First-principles data

crystal  symmetry  system  theory  remark  result
SnGeSSe3  P21/m  sheet, 2 layers  rVV10  -  ionisation energy 6.0 eV
HgC4N2H4Br2  C2/m  neutral H vacancy, 26-atom cell, from the pure elements  r2SCAN+D4  doubtful: it includes the strain energy of another functional's geometry  ΔEf 2.5 eV
RhNiP  P4/nmm  -  r2SCAN+rVV10  -  ΔHf -0.7 eV per atom
V2Pt9Zn  P4/mmm  neutral platinum monovacancy (v_Pt) (site 1 of 4), 48-atom supercell, elemental reference states  PBEsol  -  ΔEf 1.5 eV